Q: What does transition-state theory on r2SCAN+rVV10 (no better than guessing on published processes) give for the initial uptake of MoCl5 after the inhibitor dichlorodimethylsilane (100 Pa; a layer with a one-molecule gap in each cell wherever it stays) on bare TiN(100) surface versus an amorphous SiO2 surface with 4.1 OH per nm² (precursor partial pressure 10 Pa) (remark: this method missed its lab check on sticking probabilities; first steps on ideal surfaces, not a film's selectivity; one patch of a glass that a learned potential made; the slab has a lower form; this approach missed its lab check on selectivity; uptake on SiO2 may be too low; uptake on TiN(100) may be too high)?
A: The log₁₀ of the uptake-rate ratio of TiN(100) to SiO2 at 250 °C is 1.0 and the log₁₀ of the uptake-rate ratio of TiN(100) to SiO2 at 400 °C is 1.8.